Formula & Symmetry & Method & Result \\
\hline
L13 Pt$_{3}$Cu & - & HSE06 & electronic density of states near the Fermi level (within about 0.2 eV) 0.577 states/eV per atom \\
Ba-Cd-Sn compound BaCdSn & #194 & HSE06 & elastic modulus C$_{33}$ 38.41 GPa; elastic modulus C$_{44}$ 24.35 GPa; Poisson's ratio (Hill) 0.196; polycrystalline longitudinal sound velocity 3.398 km s⁻¹; transverse wave speed c$_{T}$ in a polycrystalline solid 2.090 km s⁻¹; θ$_{D}$^el 210.9 K \\